Task: estimate the HSE06 ΔSCF on r2SCAN geometries result for the O atom (of those within 4 Å) whose 1s level changes most at an O vacancy (charge 0) in amorphous In-Zn oxide (In:Zn = 1:3) (remark: not checked against measurements; a learned potential made the glass; most sites may ionize in a larger cell; some sites aren't minima in HSE06; some sites include a lasting rearrangement of the glass).
Answer: mean O 1s core-level binding-energy shift over 16 sites (relative to the O mean in the defect-free film) -0.15 eV, Eb(O 1s, lowest of 16 sites) − Eb(O 1s, defect-free film mean) -0.89 eV, XPS binding-energy shift of O 1s from the oxygen average in the defect-free film (highest value among 16 sites) 0.50 eV, 1σ scatter in ΔEB(O 1s) over 16 sites 0.34 eV, O 1s core-level shift (CLS) from the mean O 1s binding energy of the defect-free film, averaged over the 3 sites with 3 In and 1 Zn nearest neighbours -0.38 eV and O 1s core-level shift (CLS) from the mean O 1s binding energy of the defect-free film, averaged over the 8 sites with 1 In and 3 Zn nearest neighbours -0.05 eV

Task: estimate the r2SCAN ΔSCF on r2SCAN+rVV10 geometries result for an O atom (bonded to H and C, and to Ti of the surface) of intact adsorbed MeOH on TiO2(101) (anatase, clean surface) (areal coverage of 0.86 per square nanometer) (remark: not checked against measurements).
Answer: chemical shift ΔEb of the O 1s binding energy relative to O bound to H and C in gaseous methyl alcohol 0.12 eV, initial-state part of the O 1s shift (relative to O bonded to H and C in gaseous MeOH) 2.11 eV and final-state (screening) part of the O 1s shift (relative to O bonded to H and C in gaseous MeOH) -1.99 eV

Q: What does HSE06 ΔSCF on r2SCAN geometries give for an O atom (neighbours Zn at 2.03 Å (which has 4 O), In at 2.14 Å (5 O), In at 2.16 Å (5 O), In at 2.20 Å (6 O)) in amorphous InGaZnO4 (cooled at 3 K/ps) (defect-free, quenched sample 2) (remark: not checked against measurements; a learned potential made the glass)?
A: The ΔBE(O 1s) relative to the O mean in the defect-free film is 0.55 eV.

Q: What does r2SCAN ΔSCF on HSE06 geometries give for an O atom (bonded to 1 Si at 1.65 Å and 2 Hf at 2.11 to 2.37 Å; 1.6 Å from the defect's centre; 0.1 Å into the amorphous SiO2 from the interface) at an O vacancy with added 2 H (charge +2; 0.1 Å into the monoclinic HfO2 from the interface) in a stack of m-HfO2(001) on a-SiO2 (remark: atoms' shifts narrowly missed their lab check; one small model of the interface)?
A: The defect-induced shift in the O 1s binding energy of the same atom is 0.96 eV.

Q: What does HSE06 ΔSCF give for an O atom (bonded to 4 Hf at 2.03 to 2.32 Å; 2.5 Å from the defect's centre; 3.3 Å into the amorphous HfO2 from the interface) at an O vacancy (charge 0; 4.4 Å into the amorphous HfO2 from the interface) in a stack of amorphous HfO2 on amorphous In3GaZn2O8 (remark: atoms' shifts narrowly missed their lab check; one small model of the interface; includes this model's interface dipole)?
A: The O 1s binding energy shift relative to the average inside the defect-free amorphous In3GaZn2O8 is -0.14 eV.

Q: What does HSE06 ΔSCF on r2SCAN+rVV10 geometries give for an O atom (bonded to H and C, and to Zr of the surface; donating an H bond to O) of intact adsorbed EtOH on bare monoclinic ZrO2(-111) (coverage 0.75 per nm²) (remark: not checked against measurements)?
A: The core-level O 1s binding-energy shift (relative to O bonded to H and C in gaseous EtOH) is -1.06 eV.

Q: What does r2SCAN ΔSCF on HSE06 geometries give for an O atom (bonded to 3 Al at 1.75 to 2.02 Å; 2.8 Å from the defect's centre; 3.1 Å into the amorphous Al2O3 from the interface) at an O vacancy (charge 0; 2.0 Å into the amorphous Al2O3 from the interface) in a stack of non-crystalline Al2O3 layer over a non-crystalline InGaZnO4 underlayer (remark: atoms' shifts narrowly missed their lab check; one small model of the interface; includes a wider rearrangement of the stack; not converged with the cell's size)?
A: The defect-induced shift in the O 1s binding energy of the same atom is 0.19 eV.

Q: What does r2SCAN ΔSCF on r2SCAN+rVV10 geometries give for an O atom (in Cl2HMoO2; bonded to Mo, and to Si and Ge of the surface) of reacted MoO2Cl2 (split into Cl2MoO (on Ge and H) and O (on Ge and Si)) on Si0.5Ge0.5(100), with OH on each dimer's Si and H on its Ge, on alternate sides of the row (coverage 0.82 per nm²) (remark: not checked against measurements; one random arrangement of the alloy; other products may be lower)?
A: The O 1s core-electron binding energy shift (ΔCEBE) relative to O bound to Mo in an isolated MoO2Cl2 molecule is -2.68 eV, the O 1s XPS shift due to initial-state effects, relative to Mo-bound O in MoO2Cl2 vapor is -0.98 eV and the final-state contribution to the O 1s core-level shift relative to O bonded to Mo in gas-phase MoO2Cl2 is -1.70 eV.

Task: estimate the RPBE ΔSCF on r2SCAN+rVV10 geometries result for an O atom (in C4CrO4; bonded to C; O-C 1.15 Å; one of 3 alike) of reacted Cr(CO)6 (split into C4CrO4 (on Ir) and 2 × CO (on Ir)) on bare (111)-oriented iridium surface (areal coverage of 0.98 per square nanometer) (remark: not checked against measurements; other products may be lower).
Answer: O 1s binding energy shift relative to O bonded to C in gas-phase Cr(CO)6 (work function of the adsorbate-free surface added) -2.65 eV

Q: What does HSE06 ΔSCF on r2SCAN geometries give for the O atom (of those within 4 Å) whose 1s level changes most at an O vacancy holding one H (charge -1; with two electrons trapped on metals) in amorphous In-Ga-O with In:Ga = 1:2 (remark: not checked against measurements; a learned potential made the glass; without the cell's charged background, about 0.2 eV higher per unit of positive charge; some sites may ionize in a larger cell; most sites are probably less stable than at charge +1)?
A: The mean O 1s core-level binding-energy shift over 5 sites (relative to the O mean in the defect-free film) is -0.42 eV, the Eb(O 1s, lowest of 5 sites) − Eb(O 1s, defect-free film mean) is -1.19 eV and the XPS binding-energy shift of O 1s from the oxygen average in the defect-free film (highest value among 5 sites) is 0.05 eV.

Q: What does r2SCAN ΔSCF give for the O–vacancy complex (O_N–V_N) in boron nitride (No. 216) (charge 0, atom: O with 3 B at 1.52 to 1.53 Å, part of the defect) (remark: such values missed their lab check)?
A: The O 1s binding energy minus that of oxygen substituting for nitrogen in charge state +1 is -1.64 eV, the O 1s initial-state CLS vs. O_N (q = +1) is -2.09 eV and the final-state component of the O 1s CLS (vs. O_N with q = +1) is 0.45 eV.

Task: estimate the PBEsol ΔSCF on r2SCAN+rVV10 geometries result for an O atom (in Cl2HHfO; bonded to H and Hf; accepting an H bond from O) of the adsorbed product of the step O-HfCl3* + H2O → O-HfCl2(OH)* + HCl (earlier: HfCl4 binds at O-H and loses Cl as HCl) on hydroxyl-terminated α-Al2O3(0001) at a bridging OH coverage of 15.3 nm⁻² (areal coverage of 0.73 per square nanometer) (remark: not checked against measurements; the product may have lower forms).
Answer: O 1s binding energy shift relative to O bonded to 2 H in gas-phase H2O -4.07 eV

Q: What does PBEsol ΔSCF on r2SCAN geometries give for P on Si's site in Si2N2O (Cmc21) (charge -1, atom: O with 1 P at 1.61 Å and 1 Si at 1.65 Å, 1.6 Å from the defect) (remark: such values missed their lab check)?
A: The ΔEB(O 1s) relative to the perfect crystal is -0.55 eV.

Task: estimate the LAK ΔSCF on r2SCAN geometries result for an O atom (bonded to 2 Si at 1.64 to 1.72 Å and 1 W at 2.46 Å; 2.5 Å into the amorphous SiO2 from the electrode's outer plane) in a stack of amorphous SiO2 capacitor with W(110) electrodes and 1.8 excess O atoms per nm² (remark: atoms' shifts narrowly missed their lab check; one small model of the interface; the stack has a lower, rebuilt form; the shift's zero is unsure by a few tenths of an eV).
Answer: O 1s core-electron binding energy shift (ΔCEBE), zeroed at the mean for amorphous SiO2 lying 3 to 5.5 Å from the metal -0.73 eV

Q: What does HSE06 ΔSCF on r2SCAN geometries give for an O atom (of a hydroxyl; neighbours Zn at 2.02 Å (which has 5 O), Zn at 2.19 Å (4 O), In at 2.21 Å (5 O); H at 0.978 Å; 0.98 Å from the defect) at interstitial H (charge +1; as a hydroxyl; nearest metals Zn at 2.3 Å, Ga at 2.5 Å, In at 2.7 Å, Zn at 2.8 Å and Ga at 3.0 Å) in amorphous InGaZnO_x (In/Ga/Zn molar ratio 1/2/1) (remark: a learned potential made the glass; includes a lasting rearrangement of the glass; without the cell's charged background, about 0.2 eV higher per unit of positive charge)?
A: The ΔBE(O 1s) relative to the O mean in the defect-free film is 1.09 eV.

Task: estimate the r2SCAN ΔSCF result for an O atom (neighbours Ga at 1.86 Å (which has 4 O), Ga at 1.90 Å (4 O), In at 2.14 Å (6 O)) in amorphous In-Ga-O with In:Ga = 3:1 (pristine structure from quench run 1) (remark: not checked against measurements; a learned potential made the glass).
Answer: ΔBE(O 1s) relative to the O mean in the defect-free film 0.41 eV